Computed values

Ti vacancy in a stack of monoclinic HfO2(010) between TiN(001) electrodes, electrode surface layer at interface 1, local coordination 5×N + 1×O, areal concentration 9.4×10¹³ cm⁻²
functional: r²SCAN
remark: one site in one model
shortest distance across the vacancy, N-N: 2.99 Å

substitutional F on the O site in amorphous In-Zn-O (In:Zn = 1:2), charge -1, as a fluoride ion, with two electrons trapped near it, with F bonded to Zn at 2.16 Å, In at 2.22 Å, In at 2.40 Å
functional: r²SCAN
remark: a learned potential made the glass; in a larger cell the conduction band may take its electrons
highest harmonic LVM wavenumber of the defect in a rigid host: 335 cm^-1
net Bader charge of that fluorine atom: -0.82 e

α-quartz silicon dioxide, P_Si, charge 0, spin 1/2, about C2 symmetry, nucleus: O with 1 Si at 1.62 Å and 1 P at 1.67 Å, 1.67 Å from the atom with the most spin, mean of 2 alike
functional: DD-PBE0 on HSE06 geometries
remark: this charge is never the stable one
¹⁷O isotropic hyperfine coupling constant: -150 MHz
anisotropic part b of the ¹⁷O hyperfine interaction (A∥ = a_iso + 2b): -29.5 MHz
electric quadrupole interaction constant eQV_zz/h of O-17: -6.28 MHz
net spin within the atom's Voronoi cell: 0.177 electrons

rhombohedral aluminum trifluoride, W_Al
functional: DD-RSH-CAM
full width at half maximum of the emission band at 300 K for hole capture at charge 0: 0.90 eV

gas-phase reaction GaCl2(NMe2) → GaCl2 + NMe2
functional: a collision-limit estimate on ωB97M-V//PBE0-D3(BJ)
remark: not checked against measurements
log10(k∞,max/s⁻¹) at 200 °C: -14.1
log10(k∞,max/s⁻¹) at 300 °C: -8.2
log10(k∞,max/s⁻¹) at 400 °C: -4.1

tetragonal (P42/nmc) Hf0.5Zr0.5O2 with Er on 12.5% of the cation sites and compensating vacancies on 3.12% of the O sites, stress-free, one quasi-random Hf14Zr14Er4O62 cell
functional: GGA-PBEsol
remark: not checked against measurements
mean optical dielectric constant: 5.23

reaction ZrCl4* + SiH3* → ZrCl3* + SiH3Cl* on Si-terminated ZrSi2(021) (axes c < a < b)
functional: optB88-vdW//rev-vdW-DF2
remark: this method puts whole depositions too far uphill
reaction energy for separately adsorbed reactants and products: 0.87 eV

bare Si(100), with buckled dimers (p(2×2)), O atom (in OH; bonded to H, and to Si of the surface) of reacted acetylacetone (enol) (split into C5H7O (on Si) and OH (on Si)), coverage 0.85 per nm²
functional: PBEsol ΔSCF on r²SCAN+rVV10 geometries
remark: not checked against measurements; other products may be lower
core-level O 1s binding-energy shift (relative to O bonded to H and C in gaseous Hacac): -1.72 eV